Calculated properties

[PBE] Ba2Ir2N3F3 in No. 42: formation energy = -1.29 eV/atom
[RPBE] NbWTe4, sheet: density of states within about 0.2 eV of the Fermi level = 0.637 states/eV per atom
[PET-OMat-S (machine-learned potential)] Pd3Ru2PtSi3 in No. 38: volume = 14.4 Å³/atom
[r2SCAN] ordered Mg0.5Hg0.5In2S4 in No. 216, +3% biaxial strain in the (110) plane: electron effective mass = 0.11 m_e
[PBEsol] LaIr3Si2 in No. 191: formation energy = -0.96 eV/atom
[PBEsol] ordered KTa0.5Nb0.5O3 in No. 225: volume = 12.7 Å³/atom
[PET-OMAD-S (machine-learned potential)] Hf2TiIrSi4 in No. 6, -0.75% uniaxial strain along [010]: volume = 15.4 Å³/atom
[PBE+U] CsRb2MnF6 in P-1: magnetic moment = 0.40 μB/atom
[HSE06@PBE] Ba3ZrSn2O9 in P4/mmm, -0.5% uniaxial strain along [001]: calculated smallest direct gap = 3.505 eV
[PBE] Ba2PbHfO6 in No. 123: lowest optical phonon at the zone centre (negative if imaginary) = -65.07 cm⁻¹
[PBEsol] Pb2HfSnO6 in No. 107, on the lattice of Pb2HfTiO6: lowest optical phonon at the zone centre (negative if imaginary) = -136.5 cm⁻¹, mean electronic relative permittivity = 6.056, long-wavelength refractive index (mean over directions) = 2.461, birefringence (extraordinary less ordinary index) = -0.064
[rigid-ion Morse (force field)] ordered Ba0.5Sr0.5TiO3 in No. 225, +2.4% biaxial strain in the (110) plane: volume = 12.9 Å³/atom
[WC] Ca3SiSe in P3m1 (remark: doubtful: it includes the strain energy of another functional's geometry): formation energy = -0.84 eV/atom
[PBE+U] CdMnO2 in C2/m (remark: doubtful): volume = 12.4 Å³/atom
[WC] RuNiAl2 in P4/mmm, -1.5% uniaxial strain along [100], other dimensions held: calculated band gap = 0.00 eV
[PBE] rock salt LaAs, at 4 GPa (remark: doubtful): density of states within about 0.2 eV of the Fermi level = 0.111 states/eV per atom
[SevenNet-0 (machine-learned potential)] ordered Mg0.25Zn0.75Se in No. 160: lowest optical phonon at the zone centre (negative if imaginary) = 40.83 cm⁻¹
[optB86b-vdW] Au2AgIn in Amm2 (remark: doubtful: it includes the strain energy of another functional's geometry): formation energy = -0.12 eV/atom
[vdW-DF-cx] Na2CdSnS4 in I-42m: electron effective mass = 0.26 m_e
[RPBE+D3] As2S3, sheet, on the lattice of As2Se3: ionization potential = 5.66 eV
[RPBE] ordered RuNiGe0.75Si1.25 in No. 6 (remark: doubtful: it includes the strain energy of another functional's geometry): formation energy = -0.40 eV/atom
[r2SCAN] Cd2MnSiO6 in No. 225 (remark: not the ground state): electron effective mass = 0.67 m_e
[PBEsol] wurtzite InN in No. 186, -2.25% biaxial strain in the (11-20) plane, other dimensions held: energy relative to the unstrained cell = 16.13 meV/atom, mean in-plane stress, positive in tension = -7.499 GPa
[PBEsol] PbSiGe2 in R3m: density of states within about 0.2 eV of the Fermi level = 0.161 states/eV per atom, mean Fermi velocity = 6.110 10⁵ m/s